Computed values

InGa<sub>4</sub>BP<sub>6</sub> (space group No. 156), neutral antisite gallium on the indium sublattice (GaIn), 48-atom cell, from the pure elements | PBEsol | E<sub>f</sub> -0.80 eV
Tl<sub>2</sub>TiFCl<sub>4</sub> (space group No. 123), neutral missing fluorine atom (VF), 32-atom cell, from the pure elements | SevenNet-0 (machine-learned potential) | E<sub>f</sub> 5.33 eV
WTi<sub>8</sub>CrC<sub>10</sub> (space group No. 12), neutral antisite tungsten on the titanium sublattice (WTi) (site 2 of 4), 40-atom cell, from the pure elements | r2SCAN+rVV10 (remark: doubtful: it includes the strain energy of another functional's geometry) | E<sub>f</sub> 1.37 eV
MgCo<sub>6</sub>SbAs<sub>3</sub> (space group No. 187), neutral antisite antimony on the cobalt sublattice (SbCo) (4-fold site), 33-atom cell, from the pure elements | r2SCAN+rVV10 (remark: doubtful: it includes the strain energy of another functional's geometry) | E<sub>f</sub> 3.33 eV
Ti<sub>4</sub>SnTe<sub>8</sub> (space group No. 119), neutral antisite titanium on the tellurium sublattice (TiTe) (3-fold site), 26-atom cell, from the pure elements | PBEsol (remark: doubtful: this method may have relaxed the cell to another structure than the given one) | E<sub>f</sub> 3.28 eV
Pb<sub>3</sub>CdSn<sub>2</sub>S<sub>6</sub> (space group No. 2), neutral antisite cadmium on the tin sublattice (CdSn), 36-atom cell, from the pure elements | HSE06 (remark: doubtful: it includes the strain energy of another functional's geometry) | E<sub>f</sub> -0.52 eV
ordered CdSe<sub>0.6</sub>Te<sub>0.4</sub> (space group No. 119), neutral missing cadmium atom (VCd) (site 1 of 3), 30-atom cell, from the pure elements | MACE-MPA-0 (machine-learned potential) | E<sub>f</sub> 1.78 eV
MgHf3Pd4 (space group P4/mmm), neutral Pd vacancy, 32-atom cell, from the pure elements | PBEsol | E<sub>f</sub> 2.25 eV